Simulation summary

| Crystal | Symmetry | System | measured | Theory | Remark | Result |
|---|---|---|---|---|---|---|
| VCuGa2 | P4/mmm | - | - | hybrid DFT (HSE06) | - | DOS within ~0.2 eV of E<sub>F</sub> 0.181 states/eV per atom; average v<sub>F</sub> 7.451 10⁵ m/s |
| tetragonal Mn<sub>8</sub>Sn | I4/mmm | uniaxial strain ε = +2% along [001] | - | DFT-PBEsol | - | DOS within ~0.2 eV of E<sub>F</sub> 1.176 states/eV per atom; strain energy per atom 2.764 meV atom⁻¹; axial stress under uniaxial loading (tensile positive) 3.907 GPa |
| MnFeCo4Ga2 | P4/mmm | - | - | PBEsol+SOC | - | DOS within ~0.2 eV of E<sub>F</sub> 0.396 states/eV per atom; maximum atom-resolved spin moment 2.785 Bohr magnetons; maximum absolute local orbital moment 0.050 Bohr magnetons |
| tetragonal MnPt<sub>6</sub>Zn | P4/mmm | - | - | DFT (r2SCAN) | - | DOS within ~0.2 eV of E<sub>F</sub> 0.712 states/eV per atom; spin polarization ratio near the Fermi energy 7.52 %; maximum atom-resolved spin moment 4.018 Bohr magnetons |
| tetragonal W<sub>2</sub>B (tungsten hemiboride) | I4/mcm | uniaxial strain ε = -2.25% along [001] | - | DFT-PBEsol | - | DOS within ~0.2 eV of E<sub>F</sub> 0.590 states/eV per atom; strain energy per atom 8.159 meV atom⁻¹; axial stress under uniaxial loading (tensile positive) -9.492 GPa |
| Hf2VS6 | R-3 | at 2 GPa | - | rMGGAC | doubtful | DOS within ~0.2 eV of E<sub>F</sub> 0.368 states/eV per atom |
| cubic perovskite SrNbO3 | Pm-3m | at 15 GPa | - | LAK | - | DOS within ~0.2 eV of E<sub>F</sub> 0.223 states/eV per atom |
| orthorhombic Rh<sub>4</sub>Cu<sub>3</sub>Ag<sub>2</sub> | Imm2 | - | - | mBEEF | - | DOS within ~0.2 eV of E<sub>F</sub> 1.071 states/eV per atom |
| tetragonal Cu<sub>2</sub>O (red copper oxide) | P4<sub>2</sub>/mnm | - | - | TM | - | DOS within ~0.2 eV of E<sub>F</sub> 0.148 states/eV per atom |
| trigonal Mg<sub>3</sub>Pd<sub>4</sub>Al<sub>2</sub> | P-3m1 | - | - | DFT-PBEsol | - | DOS within ~0.2 eV of E<sub>F</sub> 0.361 states/eV per atom |
| orthorhombic KGaOTe | Pmm2 | - | - | DFT-PBEsol | - | DOS within ~0.2 eV of E<sub>F</sub> 0.187 states/eV per atom; average v<sub>F</sub> 9.597 10⁵ m/s |
| tetragonal In<sub>2</sub>Cu<sub>2</sub>BiSb | P-4m2 | at a pressure of 4 GPa | - | optB88-vdW | doubtful: the k-mesh, or the interpolation on it, may be too coarse | DOS within ~0.2 eV of E<sub>F</sub> 0.496 states/eV per atom |
| CeIrAl4Sn2 | P4/mmm | - | - | hybrid DFT (HSE06) | doubtful: the average over energy may be far from the value at the Fermi level itself, and can even change the other way | DOS within ~0.2 eV of E<sub>F</sub> 0.316 states/eV per atom |
| orthorhombic MoP<sub>2</sub> (molybdenum diphosphide) | Cmc2<sub>1</sub> | at a pressure of 6 GPa | - | hybrid DFT (HSE06) | - | DOS within ~0.2 eV of E<sub>F</sub> 0.113 states/eV per atom |
| tetragonal SrPd<sub>2</sub>Pb<sub>2</sub> | P4/nmm | in the unit cell of SrPd<sub>2</sub>Sn<sub>2</sub> | - | optB86b-vdW | - | DOS within ~0.2 eV of E<sub>F</sub> 0.524 states/eV per atom |
| Ni (nickel) | - | uniaxial strain ε = -1.5% along [111] | unstrained Ni (fcc, Fm-3m): ordered moment 0.6 μB (for Ni, 0 K, neutron diffraction) | TPSS | - | DOS within ~0.2 eV of E<sub>F</sub> 1.517 states/eV per atom; average v<sub>F</sub> 2.960 10⁵ m/s; spin polarization ratio near the Fermi energy -78.83 %; maximum atom-resolved spin moment 0.647 Bohr magnetons; strain energy per atom 2.963 meV atom⁻¹; axial stress under uniaxial loading (tensile positive) -5.576 GPa |